Computed values

Task: estimate the r2SCAN+rVV10 result for tetragonal CuThPO in P4/nmm.
Answer: density 9.13 g/cm³, energy above competing phases -54 meV/atom, cohesive energy 6.43 eV/atom and states at Fermi level 0.04 per eV per atom

Q: What does r²SCAN give for PdAg2Ga6 in P-3m1?
A: The density is 7.33 g/cm³, the energy above competing phases is 63 meV/atom, the cohesive energy is 3.08 eV/atom and the states at Fermi level is 0.34 per eV per atom.

Task: estimate the PBE result for hexagonal Au2Cr in P6/mmm.
Answer: largest atomic moment 3.50 μB, magnetisation 0.00 T, size of the spin polarisation at Fermi level 0.0 % and lead of parallel spins over the best other order -372 meV per magnetic atom

Task: estimate the r²SCAN result for Zr3Ta2Si3C in P63/mcm.
Answer: formation energy -0.9 eV per atom